DFT results

an O vacancy holding one H in amorphous In-W-Zn oxide (In:W:Zn = 3:1:2), Fermi level at the conduction band minimum, against ½O2 and ½H2 by HISS (remark: a learned potential made the glass; not checked against measurements; single trapped electrons weren't searched, and may be lower in hybrids) → standard deviation of the formation energy over sites, charge state +1 0.26 eV
H_i defect in amorphous In-Sn oxide, cation ratio In:Sn = 1:1, EF = E_CBM, μ = ½E(H₂) by DD-PBE0 (remark: a learned potential made the glass; not checked against measurements; some of its traps are shallow in r2SCAN, and may ionise in a larger cell) → standard deviation of the formation energy over sites, charge state -1 0.37 eV
vacant O site in low-density amorphous InGaZnO₄ (mass density 5.24 g/cm³), EF = E_CBM, μ = ½E(O₂) by HISS (remark: a learned potential made the glass; not checked against measurements) → standard deviation of the formation energy over sites, charge state +2 0.78 eV
an O vacancy holding one H in amorphous In-Si oxide (In:Si = 14:1), Fermi level at the conduction band minimum, against ½O2 and ½H2 by DD-PBE0 (remark: a learned potential made the glass; not checked against measurements; some of its traps are shallow in r2SCAN, and may ionise in a larger cell; at some sites another trap is over 1 eV lower) → standard deviation of the formation energy over sites, charge state -1 1.07 eV
interstitial O in amorphous In-Ga-Zn oxide (In:Ga:Zn = 1:3:2), Fermi level at the conduction band minimum, against ½O2 by DD-PBE0 (remark: a learned potential made the glass; not checked against measurements, and a related check on crystals missed) → standard deviation of the formation energy over sites, charge state -2 0.40 eV
H_i defect in amorphous Ga-Sn oxide, cation ratio Ga:Sn = 1:1, EF = E_CBM, μ = ½E(H₂) by r2SCAN (remark: a learned potential made the glass; not checked against measurements; some of its traps are shallow in r2SCAN, and may ionise in a larger cell) → standard deviation of the formation energy over sites, charge state -1 0.44 eV
an O vacancy holding one H in amorphous In-Al-Zn oxide (In:Al:Zn = 3:1:2), Fermi level at the conduction band minimum, against ½O2 and ½H2 by DD-PBE0 (remark: a learned potential made the glass; not checked against measurements) → standard deviation of the formation energy over sites, charge state +1 0.61 eV
H at an O vacancy site in amorphous In Sn oxide with In and Sn in the atomic ratio 9:1, EF = CBM, chemical-potential references ½O₂, ½H₂ by r2SCAN (remark: a learned potential made the glass; not checked against measurements; some of its traps are shallow in r2SCAN, and may ionise in a larger cell) → standard deviation of the formation energy over sites, charge state +1 0.53 eV
interstitial H in amorphous In-Sn oxide (In:Sn = 5:1), Fermi level at the conduction band minimum, against ½H2 by r2SCAN (remark: a learned potential made the glass; not checked against measurements) → standard deviation of the formation energy over sites, charge state +1 0.21 eV, site-to-site spread (1σ) in the formation energy of the -1 state with only the hydride counted for the -1 state 0.43 eV